[r2SCAN + T-matrix and Boltzmann transport] β-carborundum, substitutional Be impurity at the C site (Be_C), charge state +4, off-site Be (interstitial–vacancy-like), free-carrier scattering neglected, defect concentration 1×10²⁰ cm⁻³ (remark: this method missed its lab check on dopants that give free carriers; the defect's scattering is probably a little low): average inverse phonon lifetime due to defects at 2 THz = 0.31 ns⁻¹, average inverse phonon lifetime due to defects at 3 THz = 2.0 ns⁻¹, average inverse phonon lifetime due to defects at 4 THz = 9.3 ns⁻¹, average inverse phonon lifetime due to defects at 6 THz = 250 ns⁻¹, average inverse phonon lifetime due to defects at 8 THz = 160 ns⁻¹, average inverse phonon lifetime due to defects at 12 THz = 140 ns⁻¹
[HSE06 (partly with r2SCAN force constants) + T-matrix and Boltzmann transport] wurtzite aluminium nitride (P63mc), substitutional Ca impurity at the Al site (Ca_Al), charge state -1, free-carrier scattering neglected, defect concentration 1 × 10²⁰ cm⁻³ (remark: the same calculation in r2SCAN missed its lab check on dopants that give free carriers; the defect's scattering is probably a little low): average inverse phonon lifetime due to defects at 2 THz = 0.84 ns⁻¹, average inverse phonon lifetime due to defects at 3 THz = 7.1 ns⁻¹, average inverse phonon lifetime due to defects at 4 THz = 73 ns⁻¹, average inverse phonon lifetime due to defects at 6 THz = 170 ns⁻¹, average inverse phonon lifetime due to defects at 8 THz = 93 ns⁻¹, average inverse phonon lifetime due to defects at 12 THz = 61 ns⁻¹
[PBEsol (partly with r2SCAN force constants) + T-matrix and Boltzmann transport] cubic carbon (Fd-3m), Pd substitutional (Pd_C), charge state +2, free-carrier scattering neglected, defect concentration 1 × 10²⁰ cm⁻³ (remark: the same calculation in r2SCAN missed its lab check on dopants that give free carriers; from a small supercell, whose images affect the defect strongly): average inverse phonon lifetime due to defects at 4 THz = 13 ns⁻¹, average inverse phonon lifetime due to defects at 6 THz = 770 ns⁻¹, average inverse phonon lifetime due to defects at 8 THz = 50 ns⁻¹, average inverse phonon lifetime due to defects at 12 THz = 40 ns⁻¹, average inverse phonon lifetime due to defects at 16 THz = 100 ns⁻¹, average inverse phonon lifetime due to defects at 24 THz = 110 ns⁻¹
[r2SCAN + T-matrix and Boltzmann transport] beta-gallia (C2/m), vacancy on the O sublattice, threefold-coordinated O site with two tetrahedral Ga neighbors, +2 charge state, free-carrier scattering neglected, defect concentration 1×10²⁰ cm⁻³ (remark: this method missed its lab check on dopants that give free carriers; the defect's scattering is probably a little low; the longest shear waves are probably too slow; a lower structure may have been missed; this charge state may not be the stable one): average inverse phonon lifetime due to defects at 1 THz = 0.64 ns⁻¹
[HSE06 (partly with r2SCAN force constants) + T-matrix and Boltzmann transport] cubic boron nitride, substitutional Mg impurity at the B site (Mg_B), charge state +1, 2 unpaired electrons, free-carrier scattering neglected, defect concentration 1 × 10²⁰ cm⁻³ (remark: the same calculation in r2SCAN missed its lab check on dopants that give free carriers; the defect's scattering is probably a little low; leaves out scattering by the defect's spin or reorientation; rough, as its spin state depends on the k-points): average inverse phonon lifetime due to defects at 3 THz = 0.46 ns⁻¹, average inverse phonon lifetime due to defects at 4 THz = 1.8 ns⁻¹, average inverse phonon lifetime due to defects at 6 THz = 19 ns⁻¹, average inverse phonon lifetime due to defects at 8 THz = 370 ns⁻¹, average inverse phonon lifetime due to defects at 12 THz = 110 ns⁻¹, average inverse phonon lifetime due to defects at 16 THz = 120 ns⁻¹
[PBEsol (partly with r2SCAN force constants) + T-matrix and Boltzmann transport] c-elemental silicon, Be substitutional (Be_Si), charge state -2, free-carrier scattering neglected, defect concentration 1 × 10²⁰ cm⁻³ (remark: the same calculation in r2SCAN missed its lab check on dopants that give free carriers): average inverse phonon lifetime due to defects at 1 THz = 0.042 ns⁻¹, average inverse phonon lifetime due to defects at 1.5 THz = 0.22 ns⁻¹, average inverse phonon lifetime due to defects at 2 THz = 0.71 ns⁻¹, average inverse phonon lifetime due to defects at 3 THz = 7.3 ns⁻¹, average inverse phonon lifetime due to defects at 4 THz = 24 ns⁻¹, average inverse phonon lifetime due to defects at 6 THz = 27 ns⁻¹
[r2SCAN + T-matrix and Boltzmann transport] alpha-aluminium oxide, substitutional C impurity at the Al site (C_Al), q = 0, 1 unpaired e⁻, off-site C, n_def = 1 × 10²⁰ cm⁻³ (remark: this method missed its lab check; leaves out scattering by the defect's spin or reorientation): average inverse phonon lifetime due to defects at 2 THz = 0.46 ns⁻¹, average inverse phonon lifetime due to defects at 3 THz = 2.4 ns⁻¹, average inverse phonon lifetime due to defects at 4 THz = 8.4 ns⁻¹, average inverse phonon lifetime due to defects at 6 THz = 75 ns⁻¹, average inverse phonon lifetime due to defects at 8 THz = 130 ns⁻¹, average inverse phonon lifetime due to defects at 12 THz = 170 ns⁻¹